Computed values

SbS in P-3m1 (on the lattice of BiS) was studied in optB88-vdW, where its DOS within ~0.4 eV of E_F equals 0.137 states/eV per atom.
Within mBEEF, Ru₃FeCa₂Si₂P₂ in Cm is found to have a DOS within ~0.4 eV of E_F of 0.481 states/eV per atom.